- monoclinic hafnia (P2_1/c), Ni_Hf center, charge -1, spin 1/2, about C1 symmetry, nucleus: Ni with 6 O at 1.86 to 2.22 Å, part of the defect and with the most spin: PBEsol on HSE06 geometries (remark: the ground state is unsure) net unpaired spin inside the atomic Voronoi polyhedron 0.770 electrons
- 4H-SiC (P63mc), vacancy of C next to a vacancy of C, 4H polytype, charge +1, spin 1/2, on the hexagonal site of C and the quasi-cubic site of C, about Cs symmetry, nucleus: Si with 3 C at 1.87 to 1.91 Å and 1 Si at 2.62 Å, with the most spin, mean of 2 alike: HSE06 net unpaired spin inside the atomic Voronoi polyhedron 0.234 electrons, s contribution to the site's PAW-sphere spin magnetisation 0.025 electrons, net p-electron spin within the atom's projector augmented-wave sphere 0.089 electrons, d-projected spin magnetization within the atom's PAW sphere 0.006 electrons
- alpha-quartz silica (P3_221), Si_i center, charge +3, spin 1/2, about C1 symmetry, nucleus: Si with 4 O at 1.58 to 1.79 Å, part of the defect, 3.64 Å from the atom with the most spin: HSE06 (remark: this charge is never the stable one) net unpaired spin inside the atomic Voronoi polyhedron 0.006 electrons, s contribution to the site's PAW-sphere spin magnetisation 0.001 electrons, net p-electron spin within the atom's projector augmented-wave sphere 0.002 electrons, d-projected spin magnetization within the atom's PAW sphere 0.002 electrons
- diamond cubic Si (Fd-3m), interstitial Hf, charge 0, spin 1, about C3v symmetry, nucleus: Si with 4 Si at 2.32 to 2.49 Å and 1 Hf at 2.47 Å, 2.47 Å from the atom with the most spin: r²SCAN on HSE06 geometries (remark: the ground state is unsure; sensitive to the k-mesh) net unpaired spin inside the atomic Voronoi polyhedron 0.036 electrons
- argutite (germania), nearest-neighbor V_Ge–H_i pair, charge -2, spin 1/2, about Cs symmetry, nucleus: O with 2 Ge at 1.78 Å, 2.79 Å from the atom with the most spin, mean of 2 alike: r²SCAN on HSE06 geometries net unpaired spin inside the atomic Voronoi polyhedron 0.035 electrons
- HZO (Pc), nearest-neighbor V_O–H_i pair, polar orthorhombic phase, Hf and Zr in alternate (001) planes, charge -2, spin 1/2, on the O site with 1 Hf and 2 Zr at a mean 2.11 Å, about C1 symmetry, nucleus: Hf with 7 O at 2.02 to 2.28 Å, 3.39 Å from the atom with the most spin: DD-PBE0 on HSE06 geometries net unpaired spin inside the atomic Voronoi polyhedron -0.013 electrons
- disilicon dinitride oxide (Cmc2_1), Fe_Si center, charge +1, spin 3/2, about C1 symmetry, nucleus: Si with 1 O at 1.61 Å and 3 N at 1.71 to 1.76 Å, 3.14 Å from the atom with the most spin: DD-PBE0 on HSE06 geometries (remark: the ground state is unsure) net unpaired spin inside the atomic Voronoi polyhedron 0.018 electrons
- beta-silicon nitride, Mn_Si center, charge -1, spin 2, about Cs symmetry, nucleus: Si with 4 N at 1.67 to 1.75 Å, 3.08 Å from the atom with the most spin, mean of 4 alike: DD-PBE0 on HSE06 geometries net unpaired spin inside the atomic Voronoi polyhedron 0.014 electrons
- bixbyite indium(III) oxide (Ia-3), nearest-neighbor N_O–Si_In pair, charge +1, spin 1/2, on the In site with 6 O at a mean 2.19 Å, about C1 symmetry, nucleus: In with 1 N at 2.12 Å and 4 O at 2.17 to 2.22 Å, 2.12 Å from the atom with the most spin: r²SCAN on HSE06 geometries (remark: this charge is never the stable one) net unpaired spin inside the atomic Voronoi polyhedron -0.006 electrons
- zinc-blende InP (F-43m), vacancy of P, charge 0, spin 1/2, about D2d symmetry, nucleus: P with 4 In at 2.56 Å, 6.54 Å from the atom with the most spin, mean of 8 alike: PBEsol on HSE06 geometries (remark: this charge is never the stable one; a mean over unlike nuclei or directions) net unpaired spin inside the atomic Voronoi polyhedron 0.008 electrons
- zinc-blende gallium phosphide (F-43m), nearest-neighbor V_Ga–V_P pair, charge +1, spin 1/2, about Cs symmetry, nucleus: P with 4 Ga at 2.36 to 2.38 Å, 3.86 Å from the atom with the most spin, mean of 2 alike: DD-PBE0 on HSE06 geometries net unpaired spin inside the atomic Voronoi polyhedron 0.044 electrons